Simulation summary

amorphous SiO2 with 1.4 free OH per nm², etch step (*O)3Si(OH) + HCl(g) → (*O)3SiCl + H2O(g) (HCl replacing OH), at the Si that starts bonded to O at 1.62, O at 1.64, O at 1.64 and O at 1.66 Å, whose 1.62 Å bond breaks, 1.45 nm² cell by RPBE//r²SCAN+rVV10 (remark: not checked against measurements; one patch of a glass that a learned potential made; one site of one small amorphous model; the surface is metastable, as it has a lower form) -> adsorption energy before reaction (negative if bound) 0.14 eV